DFT results

* magnesium pyrovanadate (Mg$_{2}$V$_{2}$O$_{7}$) (#12): DFT (r2SCAN) highest polar longitudinal frequency 1032 cm-1
* lead chloride iodide (PbICl) (#62): r²SCAN and r²SCAN+rVV10 highest polar longitudinal frequency 205 cm-1
* LuCuO$_{2}$ (#194): DFT (r2SCAN) highest polar longitudinal frequency 723 cm-1
* Ba$_{3}$AlS$_{4}$Cl (#62): r²SCAN and r²SCAN+rVV10 highest polar longitudinal frequency 524 cm-1
* Li3AlMo2O6(AsO4)2 (P-1): DFT (r2SCAN) highest polar longitudinal frequency 1001 cm-1
* Au$_{2}$SnS$_{3}$ (#36): r²SCAN and r²SCAN+rVV10 highest polar longitudinal frequency 389 cm-1
* La$_{5}$V$_{2}$O$_{12}$ (#5): PBEsol+U highest polar longitudinal frequency 751 cm-1
* AuRhSe$_{2}$ (#166): DFT (r2SCAN) highest polar longitudinal frequency 286 cm-1
* CdVO$_{3}$ (#62): r²SCAN+U and HSE06 highest polar longitudinal frequency 964 cm-1
* Nb$_{2}$RuPdSn$_{2}$ (#122): DFT (r2SCAN) highest polar longitudinal frequency 265 cm-1
* LaAl(BO$_{3}$)$_{2}$ (#148): DFT (r2SCAN) highest polar longitudinal frequency 1401 cm-1
* MgHgSe2 (I-42d): r²SCAN and r²SCAN+rVV10 highest polar longitudinal frequency 314 cm-1
* Cu$_{2}$MgCr$_{4}$S$_{8}$ (#166): r²SCAN and HSE06 highest polar longitudinal frequency 420 cm-1
* arsenopyrite-type RuAsS: DFT (r2SCAN) highest polar longitudinal frequency 444 cm-1
* high-temperature barium germanate: DFT (r2SCAN) highest polar longitudinal frequency 839 cm-1
* alpha-molybdenum trioxide (#62): r²SCAN and r²SCAN+rVV10 highest polar longitudinal frequency 1061 cm-1
* Mn$_{2}$InCr$_{3}$Se$_{8}$ (#166): r²SCAN and HSE06 highest polar longitudinal frequency 281 cm-1
* Cu$_{2}$GeO$_{3}$ (#9): DFT (r2SCAN) highest polar longitudinal frequency 789 cm-1
* shannonite (dilead oxycarbonate): DFT (r2SCAN) highest polar longitudinal frequency 1503 cm-1
* Ag2S3 (Fdd2): r²SCAN and r²SCAN+rVV10 (remark: has imaginary modes) highest polar longitudinal frequency 446 cm-1
* Ca$_{4}$Al$_{3}$CrSiBO$_{14}$ (#1): r²SCAN+U and HSE06 highest polar longitudinal frequency 1109 cm-1
* neodymium oxyselenide (Nd$_{2}$O$_{2}$Se) (#164): DFT (r2SCAN) highest polar longitudinal frequency 534 cm-1
* BaLaCrO4 (I4mm): r²SCAN+U and HSE06 highest polar longitudinal frequency 679 cm-1
* GdCuO$_{3}$ (#62): r²SCAN and HSE06 highest polar longitudinal frequency 673 cm-1
* Cs$_{2}$NaVO$_{4}$ (#11): DFT (r2SCAN) highest polar longitudinal frequency 876 cm-1
* Sr3GeO5 (P4/ncc): DFT (r2SCAN) highest polar longitudinal frequency 805 cm-1
* α-Al2O3 (R-3c): DFT (r2SCAN) highest polar longitudinal frequency 906 cm-1
* Ba$_{3}$SrSi$_{8}$O$_{8}$N$_{8}$ (#1): DFT (r2SCAN) highest polar longitudinal frequency 1088 cm-1
* STAS (Sr$_{3}$Al$_{3}$TaSi$_{2}$O$_{14}$): DFT (r2SCAN) highest polar longitudinal frequency 1050 cm-1
* Mg6SiO8 (Fm-3m): DFT (r2SCAN) highest polar longitudinal frequency 806 cm-1
* GaRuO4 (P21/c): r²SCAN and PBEsol+U highest polar longitudinal frequency 729 cm-1
* rubidium tetraperoxoniobate (Rb$_{3}$Nb(O$_{2}$)$_{4}$) (#121): DFT (r2SCAN) highest polar longitudinal frequency 893 cm-1